Simulation summary

K2UCl6 [P-1] was studied in hybrid DFT (HSE06), where its calculated minimum vertical gap between the valence and conduction bands equals 3.25 eV.

Sn2BaO3 [#29] was studied in hybrid DFT (HSE06), where its calculated minimum vertical gap between the valence and conduction bands equals 1.90 eV, its bandgap calculated with spin–orbit coupling (SOC) equals 1.86 eV and its calculated spin-orbit-corrected direct band-gap energy equals 1.89 eV.

MgH2S2O8 [#14] was studied in hybrid DFT (HSE06), where its calculated minimum vertical gap between the valence and conduction bands equals 7.96 eV and its bandgap calculated with spin–orbit coupling (SOC) equals 7.96 eV.

Within hybrid DFT (HSE06), Hg2BrF2 [P-1] is found to have a calculated minimum vertical gap between the valence and conduction bands of 3.01 eV, a bandgap calculated with spin–orbit coupling (SOC) of 2.77 eV and a calculated spin-orbit-corrected direct band-gap energy of 2.98 eV.

Within hybrid DFT (HSE06), Li3Fe(BO3)2 [P-1] is found to have a calculated minimum vertical gap between the valence and conduction bands of 4.18 eV.

SrBaBr4 [#166] was studied in r²SCAN+rVV10, where its calculated minimum vertical gap between the valence and conduction bands equals 4.95 eV.

Within hybrid DFT (HSE06), BeNa2GeTe4 [#82] is found to have a calculated minimum vertical gap between the valence and conduction bands of 2.10 eV, a bandgap calculated with spin–orbit coupling (SOC) of 1.41 eV and a calculated spin-orbit-corrected direct band-gap energy of 2.05 eV.

CeNaRbBr6 [#163] was studied in hybrid DFT (HSE06), where its calculated minimum vertical gap between the valence and conduction bands equals 2.69 eV, its bandgap calculated with spin–orbit coupling (SOC) equals 2.46 eV and its calculated spin-orbit-corrected direct band-gap energy equals 2.46 eV.